Simulation summary

## LiMgBeH5 in P-1
r²SCAN results
enthalpy of formation: -0.26 eV per atom

## Y$_{3}$O$_{4}$Cl in Cmcm
HSE results
theoretical energy gap: 5.70 eV

## Cs$_{5}$GdS$_{4}$ in I$\bar{4}$
GGA-PBE results
maximum local magnetic moment: 6.90 Bohr magnetons
magnetisation μ$_{0M}$: 0.18 T
min(E$_{non}$-FM) − E$_{FM}$: 0.0 meV per magnetic atom

## LaZr2Zn6 in P6/mmm
r²SCAN results
mean atomic volume: 19.1 A^3/atom

## Bi$_{25}$O$_{24}$Cl$_{27}$ in Pm
r²SCAN+rVV10 results
calculated density: 6.91 g/cc
energy relative to the most stable decomposition products: 22 meV/atom
cohesive energy of the solid: 3.67 eV per atom

## Li2Mg(CO3)2 in R-3
PBE0 results
net magnetization: 0.00 Bohr magnetons per atom

## RbMnHfF$_{7}$ in Cmcm
r²SCAN+U results
calculated density: 4.98 g/cc
energy relative to the most stable decomposition products: -14 meV/atom

## Bi$_{2}$O(SO$_{4}$)$_{2}$ in C2
GGA-PBE results
calculated density: 4.71 g/cc
energy relative to the most stable decomposition products: 73 meV/atom
cohesive energy of the solid: 4.30 eV per atom

## normal spinel Mg2TiO4 in Fd-3m
HSE results
mean atomic volume: 10.5 A^3/atom

## barium gadolinium tantalum oxide in I4/m
r²SCAN results
energy release (−ΔE) on reactive uptake of CO$_{2}$: 1.78 eV per molecule
first-step gravimetric CO$_{2}$ capacity: 7.2 %

## WRuB$_{4}$ in Pmmn
GGA-PBE results
net magnetization: 0.00 Bohr magnetons per atom

## Mo$_{3}$Ga$_{3}$GeSi$_{2}$ in C2
r²SCAN results
bulk modulus B: 185 GPa

## Cs$_{4}$Fe$_{4}$O$_{7}$F$_{2}$ in P321
r²SCAN results
net magnetization: 0.00 Bohr magnetons per atom

## lead chloroiodide in P4/nmm, gap: HSE06, wavelength: 589, thickness: 500
r²SCAN+rVV10 with independent particles and HSE06's gap, where absorption reaches 1 per μm results
remark: by direct transitions alone, 0.10 eV above the indirect gap
optical absorption edge taken at α = 1 μm⁻¹: 3.58 eV

## CrWSi4N8 in P-6m2
r²SCAN+rVV10 results
mean atomic volume: 9.9 A^3/atom

## MgAl$_{2}$Te$_{4}$ in I$\bar{4}$
HSE results
theoretical E$_{g}$^dir: 3.04 eV

## V$_{2}$W$_{2}$GeC$_{3}$ in P$\bar{6}$m2, no spin
r²SCAN results
calculated density: 10.70 g/cc
cohesive energy of the solid: 6.75 eV per atom
DOS at the Fermi level: 0.603 per eV per atom

## Cd$_{3}$GaSb$_{3}$ in P2$_{1}$/c
r²SCAN+rVV10 results
net magnetization: 0.00 Bohr magnetons per atom

## Au(AsF6)F2 in P-1
r²SCAN+D4 results
theoretical energy gap: 2.64 eV

## NaFeCr2O8 in C2/m
GGA-PBE results
theoretical E$_{g}$^dir: 0.88 eV

## LuGaTeO6 in P312
HSE results
theoretical E$_{g}$^dir: 5.39 eV
calculated density: 7.25 g/cc
energy relative to the most stable decomposition products: -15 meV/atom

## α-tungstic oxide in P4/nmm
HSE results
theoretical E$_{g}$^dir: 1.74 eV
observed: WO3 (P21/c): smallest direct gap = 3.5 eV (direct optical gap, photoelectrochemical)

## AgFeF4 in Cmcm
r²SCAN with spin-orbit coupling in second variation results
r2SCAN m$_{orb}$ at the site with the largest local moment: 0.012 Bohr magnetons

## FeCl$_{2}$·2H$_{2}$O in C2/m
r²SCAN+rVV10 results
theoretical energy gap: 0.98 eV